Computed values

According to HSE06 on r2SCAN geometries, an O atom (bonded to 1 In and 2 Ga; 2.76 Å from the defect) at an O vacancy holding one H (charge +1; as H on metal; the missing O was bonded to 1 In, 1 Ga and 2 Zn; nearest metals Zn at 1.9 Å, Zn at 1.9 Å, In at 2.2 Å, Ga at 2.5 Å and Ga at 3.6 Å) in amorphous In-Ga-Zn oxide (In:Ga:Zn = 1:4:1) (remark: such values missed their lab check; a learned potential made the glass) has a C_Q (e²qQ/h) of ¹⁷O of 5.87 MHz.
At the r2SCAN molecular dynamics level, one impact of a neutral 25 eV Ar atom on β-Si3N4(0001) with 6.0 NH2 and 6.0 NH per nm², after adding 2.7 HCl per nm² (incident along the normal, on a line that passes 1.67 Å from Cl 1.9 Å above the top and 1.51 Å from H 0.5 Å above the top, slab at 0 K, depths below the host's highest atom, negative above it) (remark: one trajectory, not a mean) shows a total kinetic energy of the slab atoms after 38.5 fs of 4.16 eV, a total kinetic energy of the slab atoms after 45.2 fs of 3.71 eV, a total kinetic energy of the slab atoms after 57.8 fs of 5.92 eV, a total kinetic energy of the slab atoms after 60.4 fs of 7.14 eV, a total kinetic energy of the slab atoms after 125.4 fs of 6.77 eV and a total kinetic energy of the slab atoms after 165.8 fs of 7.15 eV.
According to harmonic transition-state theory on optB88-vdW//rev-vdW-DF2, surface decomposition of CH₃NHCH₂CH₂N(CH₃)CH₃* to CH₃N(CH₃)CH₂CH₂NCH₃* + H* on the Al termination of NiAl(100) (remark: the same calculation in rev-vdW-DF2 missed its lab check on barriers) has a log10 of the forward rate constant in s⁻¹ at 200 °C of 8.4, a log10 of the forward rate constant in s⁻¹ at 300 °C of 9.3, a log10 of the forward rate constant in s⁻¹ at 400 °C of 10.0, a lg(k_rev/s⁻¹) at 300 °C, site-normalised, unit coverages of 0.8 and a log10 of the reactive sticking probability at 300 °C of 0.0.
At the PBE0-D3(BJ)/SMD//B3LYP-D4 with no outer waters level, the aqueous conversion of [Hf(C8H4O4)(OH)2(H2O)3] (distorted pentagonal bipyramidal, singlet, ligand bound by 2 carboxyl O) to [Hf(C8H5O4)(OH)3(H2O)2] (octahedral, singlet, ligand bound by 1 carboxyl O, protonated at carboxyl O) (balanced by liquid water; ligand, in any protonation state: phthalate) (remark: not checked against measurements) shows a standard ΔG at 25 °C of -7.3 kJ mol⁻¹.
At the r2SCAN with semicore states level, an In atom (bonded to 6 O at 2.08 to 2.38 Å) in amorphous In-Ga oxide (In:Ga = 1:2) (defect-free, quenched sample 8) (remark: such values missed their lab check, which had only other elements; a learned potential made the glass) shows an indium-115 quadrupolar coupling C_Q of 217 MHz.
At the r2SCAN+rVV10 on rescaled rev-vdW-DF2 geometries level, substitutional Sn at the Mo site 2.3 Å below the Mo/Si-terminated (110) surface of tetragonal MoSi₂ (remark: the same calculation in rev-vdW-DF2 missed its lab check on pure metals) shows an energy to substitute tin for molybdenum, with solid α-tin and solid molybdenum as reservoirs of 5.10 eV and an E_segr from a like site at 4.6 Å depth to this site (negative if exothermic) of -0.98 eV.
At the HSE06 level, Zn on Ga's site next to a vacancy of P in zinc-blende GaP (F-43m) (charge +1, spin 1/2, about C3v symmetry, nucleus: Zn with 3 P at 2.30 Å, part of the defect, 4.32 Å from the atom with the most spin) (remark: this charge is never the stable one; the isotropic part lacks core polarization) shows a zinc-67 hyperfine interaction along the principal axis of weakest coupling of 0.81 MHz, a middle ⁶⁷Zn A-tensor principal value (ordered by magnitude) of 0.81 MHz and a ⁶⁷Zn A-tensor principal value (largest by magnitude) of 4.06 MHz.
At the r2SCAN level, an O atom (bonded to 3 In, 1 Ga and 1 Zn; to 2 In and 1 Ga without the defect; 3.88 Å from the defect) at an O vacancy (charge +2; the missing O was bonded to 3 In and 1 Zn; nearest metals In at 2.1 Å, In at 2.4 Å, In at 2.7 Å, Zn at 2.8 Å and Zn at 3.4 Å) in amorphous In-Ga-Zn oxide (In:Ga:Zn = 2:1:3) (remark: such values missed their lab check; a learned potential made the glass; includes a lasting rearrangement of the glass) shows a C_Q (e²qQ/h) of ¹⁷O of -1.98 MHz and a quadrupole asymmetry parameter η of 0.59.
According to LAK ΔSCF on r2SCAN geometries, an In atom (with a share of the trapped electrons; neighbours O at 2.16, 2.19 and 2.21 Å; nearest metal Zn at 2.59 Å; 1.94 Å from the defect) at an O vacancy with one H 3.5 Å away (charge -1; as H on metal; the missing O was bonded to 1 In, 1 Ga and 1 Zn; the metals nearest to the vacant site are Zn at 1.7 Å, In at 1.9 Å, In at 2.4 Å, Zn at 3.3 Å and In at 3.4 Å) in amorphous 2:1:2 indium-gallium-zinc oxide (remark: not checked against measurements; a learned potential made the glass; it may ionize in a larger cell; metals trap two of the electrons, and in HSE06 such forms are almost never as stable as charge +1; without the cell's charged background, about 0.2 eV higher per unit of positive charge) has a ΔBE(In 3d) relative to the In mean in the defect-free film of -0.38 eV.
At the HSE06 level, O_i near the SiO₂/4H-SiC(11̄00) interface (0.1 Å from interface 2 on the a-SiO₂ side, q = +2: 1 C + 2 Si neighbours, q = -2: 2 Si neighbours) (remark: one site in one model; a metastable level; its rebonding leaves an atom further out short of a bond; its depth differs with its charge; this method missed its lab check) shows a (-1/-2) charge transition level above the VBM of 4H-SiC of 2.17 eV, an E_C − ε(-1/-2) of 4H-SiC of 0.97 eV, an E_t − E_v (-1/-2), a-SiO₂ of 4.66 eV and a trap depth below the conduction band of amorphous SiO₂, -1/-2 transition of 2.81 eV.
According to r2SCAN, an O atom (bonded to 3 In and 1 Ga; 3.50 Å from the defect) at an O vacancy with one H 4.1 Å away (charge -1; as H on metal; the missing O was bonded to 1 In and 2 Ga; the metals nearest to the vacant site are In at 1.6 Å, In at 1.6 Å, In at 2.9 Å, In at 3.2 Å and Ga at 3.5 Å) in amorphous In-Ga mixed oxide with a molar In-to-Ga ratio of 2:1 (remark: such values missed their lab check; a learned potential made the glass; metals trap two of the electrons, and in HSE06 such forms are almost never as stable as charge +1) has a C_Q (e²qQ/h) of ¹⁷O of -4.43 MHz and a quadrupole asymmetry parameter η of 0.62.
At the HSE06 level, a defect pair of a Cu atom occupying a Zn lattice site and a missing O atom in wurtzite ZnO (charge 0, spin 1/2, about Cs symmetry, nucleus: Cu with 3 O at 1.91 to 1.95 Å, part of the defect and with the most spin) (remark: not checked against measurements; this charge is never the stable one; the sign means little, as η is near 1) shows a nuclear quadrupole coupling constant e²qQ/h of ⁶³Cu of 114 MHz and a η of 0.95.
According to r2SCAN, Mn on Si's site at the Frank partial of interstitial type in Si (Fd3̄m, No. 227) (Burgers vector 1/3⟨111⟩, line along ⟨110⟩, fault plane (111), core structure: 5/7 ring, with every atom fourfold, one defect per 15.4 Å of line) (remark: this method missed its lab check) has a defect–dislocation interaction energy at defect charge q = 0, with attraction counted as positive of 1.79 eV and a defect–dislocation interaction energy at defect charge q = -1, with attraction counted as positive of 1.94 eV.
At the r2SCAN level, a defect pair of a Mg atom occupying a Si lattice site and the Li interstitial in alpha-quartz SiO₂ (P3₂21, No. 154) (N↑ − N↓ equivalent to 1 μB at q = +2 and 2 μB at q = +1, higher-lying local minimum at q = +1) (remark: it has rearranged away from the named sites; the same atoms are lower as another defect; a lower electronic state was found; one vibration describes it poorly; one charge would lose its carrier to a band; from an extrapolated curve; such values missed their lab check) shows a Huang–Rhys factor on the q = +2 potential energy surface, starting from the q = +1 structure of 61.
According to ωB97M-V//r2SCAN+rVV10, the ligand transfer F* + GaCl3 → Cl* + GaFCl2, which hands Cl to a top Hf atom (originally bonded to 6 F) on HfF₄(100) (1.52 nm² supercell) (remark: not checked against measurements) has an adsorption energy of the reactant in the initial state, negative when bound of -1.36 eV, an energy of reaction between the separated reactants and the separated products of 0.59 eV, a reaction energy with products still adsorbed, relative to the separated reactants of -1.00 eV and an energy of the desorbed gaseous product relative to its adsorbed state of 1.59 eV.
According to r2SCAN+rVV10, the reaction ZrI3* + F* + HI(g) → ZrI4* + HF(g) at the added Zr atom (originally bonded to 6 F) on β-ZrF₄(100) decorated with a single ZrF₄ unit (1.54 nm² supercell) (remark: not checked against measurements) has a ΔE of ligand uptake of 0.88 eV.